Simulation summary

We ran DFT (PBEsol) on α-Co (P63/mmc, hexagonal) (at p = 20 GPa) and found that its lowest zone-centre optic mode frequency (negative when imaginary) is 184.6 1/cm.

When MnCo3Pt2Pd2 (Pmmm, orthorhombic) is calculated with MACE-MPA-0 (machine-learned potential) (remark: without LO-TO splitting), the highest-frequency Γ mode without LO–TO splitting is 211 1/cm.